Simulation summary

Formula & Space group & Case & Functional & Remark & Principal ²⁷Al hyperfine value (smallest in size) [MHz] & Principal ²⁷Al hyperfine value (middle in size) [MHz] & Principal ²⁷Al hyperfine value (largest in size) [MHz] \\
\hline
α-Al2O3 & R-3c & P on Al's site, charge -1, spin 1/2, about C3 symmetry, nucleus: Al with 6 O at 1.87 to 1.98 Å, 3.18 Å from the atom with the most spin & HSE & the isotropic part lacks core polarization & -3.93 & -6.80 & -6.80 \\
wurtzite AlN & P63mc & C on N's site next to a vacancy of N, charge -1, spin 1/2, about Cs symmetry, nucleus: Al with 4 N at 1.87 to 1.89 Å, 5.95 Å from the atom with the most spin & HSE & the isotropic part lacks core polarization & 18.4 & 18.6 & 23.6 \\